Computed values

BaIn4Ge2 (P42/mnm) by DFT-r2SCAN -> nearest-neighbour In–Ge distance 2.87 Å, nearest-neighbour Ba–Ge distance 3.57 Å